Calculated properties

crystal  theory  remark  result
elementary step RhF* + H* ⟶ Rh* + HF* on Al/Rh-terminated RhAl(110)  harmonic transition-state theory on r2SCAN+rVV10//rev-vdW-DF2  the same calculation in rev-vdW-DF2 missed its lab check on barriers; the saddle is only one stage's, and another may be higher; DFT didn't follow the whole path  log10 of the forward rate constant in s⁻¹ at 200 °C, per site at unit coverages 6.0; log10 of the forward rate constant in s⁻¹ at 300 °C, per site at unit coverages 7.2; log10 of the forward rate constant in s⁻¹ at 400 °C, per site at unit coverages 8.0; log10 of the reverse rate constant in s⁻¹ at 300 °C, per site at unit coverages 12.3
dissociation step CH2CC(a) → CH2(a) + C2(a) on the Si-terminated (10-11) slab of hexagonal MoSi2  harmonic transition-state theory on RPBE//rev-vdW-DF2  the surface itself rearranges; the barrier may be too low, as DFT didn't follow the whole path  lg(k_fwd/s⁻¹) at 200 °C 1.2; lg(k_fwd/s⁻¹) at 300 °C 3.3; lg(k_fwd/s⁻¹) at 400 °C 4.7; log10 of the reverse rate constant in s⁻¹ at 300 °C, per site at unit coverages 5.3
reaction RhCp(CO)2* + O* → RhCp(CO)* + CO2* on Rh(211)  harmonic transition-state theory on optB88-vdW//rev-vdW-DF2  the same calculation in rev-vdW-DF2 missed its lab check on barriers; a bond is so stretched that an adsorbate may be little more than its pieces; the saddle is only one stage's, and another may be higher; the barrier may be far too high, as the path may not begin at the reactant's lowest pose; DFT didn't follow the whole path  log10 of the forward rate constant in s⁻¹ at 200 °C, per site at unit coverages -3.9; log10 of the forward rate constant in s⁻¹ at 300 °C, per site at unit coverages -1.1; log10 of the forward rate constant in s⁻¹ at 400 °C, per site at unit coverages 1.0
decomposition of adsorbed CHCHCC to adsorbed C2H2 and adsorbed C2 on the Mo(321) surface  harmonic transition-state theory on rev-vdW-DF2  this method missed its lab check on barriers  lg(k_fwd/s⁻¹) at 200 °C 5.6; lg(k_fwd/s⁻¹) at 300 °C 6.9; lg(k_fwd/s⁻¹) at 400 °C 7.8; log10 of the reverse rate constant in s⁻¹ at 300 °C, per site at unit coverages 1.2